Within HSE06, V_Al in rhombohedral perovskite LaAlO3 (M_tot = 3 μ_B at q = +2, M_tot = 2 μ_B at q = +1) (remark: the same atoms are lower as another defect; the spin is unsure) is found to have an offset ΔQ of the potential energy curve minima for charge states +2 and +1 of 3.62 amu^½ Å and a maximum displacement of any atom between the q = +2 and q = +1 geometries of 0.29 angstrom.
Ni_In in cubic InP [F-43m, No. 216] (M_tot = 3 μ_B at q = 0, M_tot = 2 μ_B at q = -1) was studied in DD-r2SCAN, where its offset ΔQ of the potential energy curve minima for charge states 0 and -1 equals 2.14 amu^½ Å and its maximum displacement of any atom between the q = 0 and q = -1 geometries equals 0.15 angstrom.
Within DD-r2SCAN, F_O in theta-Al2O3 [C2/m, No. 12] (O site type: 3 × Al at mean 1.79 Å, spin polarization 1 μB at q = 0 and 0 μB at q = -1, metastable minimum used for q = -1) (remark: one charge is never the lowest (negative U)) is found to have an offset ΔQ of the potential energy curve minima for charge states 0 and -1 of 3.07 amu^½ Å and a maximum displacement of any atom between the q = 0 and q = -1 geometries of 0.51 angstrom.
interstitial O near the interface of HfO2 on Ge(001) (5.9 Å into the amorphous HfO2 from interface 1, the upper (001) face of Ge against HfO2, bonded to 3 Hf + 1 O at charge 0, bonded to 3 Hf at charge -2) was studied in HSE06 (remark: one site in one model; one charge is only metastable; includes a wider rearrangement of the stack; the defect moves or rebonds away from this site; its depth differs with its charge; this method missed its lab check; includes rebonding), where its total mass-weighted displacement, -1/-2 equals 23.1 amu^½ Å.
The Si_C-H_i complex in diamond (C) (total magnetization (μB): 0 for q = +1, 1 for q = 0, metastable minimum for q = +1) was studied in HSE06 (remark: the pair isn't bound at some charges), where its offset ΔQ of the potential energy curve minima for charge states +1 and 0 equals 2.53 amu^½ Å and its maximum displacement of any atom between the q = +1 and q = 0 geometries equals 1.18 angstrom.
interstitial O near the interface of amorphous Al2O3 on amorphous SiO2 (5.5 Å into the amorphous Al2O3 from interface 2, bonded to 1 O at charge +2, bonded to 2 Al at charge -2) was studied in HSE06 (remark: one site in one model; a metastable level; includes a wider rearrangement of the stack; the defect moves or rebonds away from this site; not converged with the cell's size; its depth differs with its charge; this method missed its lab check; includes rebonding), where its total mass-weighted displacement, 0/-1 equals 33.0 amu^½ Å.
Within HSE06, an O vacancy near an interface of the HfO2/SiO2/Si(001) stack (d = 0.1 Å on the amorphous HfO2 side of interface 3 (second SiO2/HfO2 interface), bonded to 2 Hf and 1 Si) (remark: one site in one model; a metastable level; a lower structure may be missing; this method missed its lab check; includes rebonding) is found to have a total mass-weighted displacement, +2/+1 of 6.7 amu^½ Å.
The As_N-B_Ga complex in wurtzite GaN (M_tot = 1 μ_B at q = +1, M_tot = 0 μ_B at q = 0) was studied in r2SCAN, where its offset ΔQ of the potential energy curve minima for charge states +1 and 0 equals 1.04 amu^½ Å and its maximum displacement of any atom between the q = +1 and q = 0 geometries equals 0.12 angstrom.
an As vacancy near the interface of pseudomorphic Al0.25Ga0.75As on GaAs(001) (6.4 Å into the GaAs from interface 1, at a site bonded to 4 Ga) was studied in HSE06 (remark: one site in one model; one charge is only metastable; this method missed its lab check), where its total mass-weighted displacement, +3/+1 equals 14.6 amu^½ Å.
Within HISS, interstitial Zr in monoclinic ZrO2 [P21/c] (net spin 0 μB at charge +2 and 1 μB at charge +1) is found to have an offset ΔQ of the potential energy curve minima for charge states +2 and +1 of 1.83 amu^½ Å and a maximum displacement of any atom between the q = +2 and q = +1 geometries of 0.12 angstrom.
Within HSE06, the C_O-Sn_Hf complex in monoclinic HfO2 [P2_1/c, No. 14] (O site type: 3 × Hf at mean 2.08 Å, spin polarization 0 μB at q = +2 and 1 μB at q = +1, metastable minimum used for q = +2) (remark: one charge is never the lowest (negative U)) is found to have an offset ΔQ of the potential energy curve minima for charge states +2 and +1 of 3.04 amu^½ Å and a maximum displacement of any atom between the q = +2 and q = +1 geometries of 0.23 angstrom.
Within HSE06, the Al_Ge-Al_Ge complex in diamond-cubic Ge [Fd-3m, No. 227] (M_tot = 1 μ_B at q = -1, M_tot = 0 μ_B at q = -2) (remark: the pair isn't bound at some charges) is found to have an offset ΔQ of the potential energy curve minima for charge states -1 and -2 of 1.89 amu^½ Å and a maximum displacement of any atom between the q = -1 and q = -2 geometries of 0.08 angstrom.